Simulation summary

According to r2SCAN, a Mn$_{2}$Ta Laves phase(21$\bar{3}$0) slab has a surface formation energy of 2.59 J m-2. According to r2SCAN, a ZnNi$_{12}$Cr$_{3}$(101) slab (P4/mmm, no. 123) has a surface formation energy of 2.14 J m-2.